DFT results

crystal & symmetry & theory & E_form [eV per atom] \\
\hline
TiRu2CN2 & Cm, no. 8 & r²SCAN & -0.25 \\